DFT results

According to HSE06, the magnesium-sodium pair (Mg(Si)–Naᵢ) in quartz (silica) (space group P3₂21) (in its lowest form at each charge) (remark: not checked against measurements) has a (0/−) charge transition level above the VBM of 2.22 eV.